Simulation summary

uncovered (111) face of CoSi2 with a terminal silicon–cobalt–silicon trilayer, Si atom (in ClHSi; bonded to H and Cl, and to Co and Si of the surface) of reacted SiH2Cl2 (split into ClH2Si (on Co and Si) and Cl (on Co and Si)), coverage 0.91 per nm² / RPBE ΔSCF on r2SCAN+rVV10 geometries (remark: not checked against measurements; other products may be lower) / Si 2p3/2 XPS chemical shift vs. Si bonded to 2 H and 2 Cl in SiH2Cl2 vapor with the adsorbate-free surface's work function added: -3.05 eV
(2×2)-O_hcp/Ru(0001) at θ_O = 0.25, Si atom (in ClHSi; bonded to H and Cl, and to O and Ru of the surface) of reacted SiH2Cl2 (split into ClHSi (on O and Ru), H (on Ru) and Cl (on Ru)), coverage 0.99 per nm² / PBEsol ΔSCF on r2SCAN+rVV10 geometries (remark: not checked against measurements; other products may be lower) / Si 2p3/2 XPS chemical shift vs. Si bonded to 2 H and 2 Cl in SiH2Cl2 vapor with the adsorbate-free surface's work function added: -2.98 eV
bare β-Si3N4(0001), Si atom (bonded to 3 C and Cl) of intact adsorbed SiMe3Cl, coverage 0.67 per nm² / HSE06 ΔSCF on r2SCAN+rVV10 geometries (remark: not checked against measurements; the surface is metastable, as it has a lower form; at best metastable, as a reacted form is lower) / Si 2p3/2 binding energy minus that of Si bonded to 3 C and one Cl in Si(CH3)3Cl gas: 0.64 eV
α-cristobalite SiO2(101) with 4.9 single silanols per nm², Si atom (in C2H6ClSi; bonded to 2 C and Cl, and to O of the surface) of the adsorbed product of the step O-H* + SiMe3Cl → O-SiMe2Cl* + CH4, coverage 0.61 per nm² / PBEsol ΔSCF on r2SCAN+rVV10 geometries (remark: not checked against measurements; the product may have lower forms) / Si 2p3/2 binding energy minus that of Si bonded to 3 C and one Cl in Si(CH3)3Cl gas: 0.81 eV